## titanium nitride (Fm-3m), under uniaxial tension along [221], all other stress components relaxed
r²SCAN results
remark: past the first instability in r2SCAN
shortest interatomic distance d(Ti–N) at the highest stress for pairs that were neighbours before straining: 2.01 Å
longest Ti-N distance at maximum stress among pairs that are neighbours in the undeformed lattice: 2.42 Å